crystal; symmetry; functional; calculated Eg (direct) [eV]; calculated Eg^SOC [eV]
ordered AgInSe1.5S0.5; No. 5; HSE06; 1.17; 1.13